First-principles data

formula & case & theory & remark & result \\
\hline
interstitial H in a-InGaZnO$_4$ at a reduced density of 5.24 g/cm³ & structure 2, 168 atoms per cell & DD-PBE0 + transition-state theory with r2SCAN prefactors & a learned potential made the glass; the activation energy is too high, to judge by measurements & log₁₀(D / cm² s⁻¹) in charge state +1 at 100 °C -15.1; log₁₀(D / cm² s⁻¹) in charge state +1 at 200 °C -12.4; log₁₀(D / cm² s⁻¹) in charge state +1 at 300 °C -10.7; log₁₀(D / cm² s⁻¹) in charge state +1 at 400 °C -9.5 \\
gas-phase reaction LaCl3(NCMe) → LaCl3 + MeCN & NCMe: acetonitrile & a collision-limit estimate on ωB97M(2)//PBE0-D3(BJ) & not checked against measurements & upper-bound log10 k(p→∞) at 400 °C, with k in s⁻¹ 8.6 \\